## iridium monosilicide in Pnma, interstitial Cl atom (Cl(i)), HCl and H2 partial pressures of 1 bar each, compound formation neglected
RPBE on rescaled r2SCAN geometries results
remark: not checked against measurements; the small cell strains the interstitial, raising its energy
log10 of the solubility in Cl atoms per host atom (100 °C): -84.2
log10 of the solubility in Cl atoms per host atom (400 °C): -48.9
log10 of the solubility in Cl atoms per host atom (800 °C): -32.5